Simulation summary

| Crystal | Symmetry | Functional | Remark | Result |
|---|---|---|---|---|
| Mn2GaAlSi2 | P4mm | HSEsol | without LO-TO splitting | highest-frequency Γ mode without LO–TO splitting 523 1/cm |
| (131) Sc5O6 surface | C2/m | DFT-r2SCAN | - | work function 2.23 eV |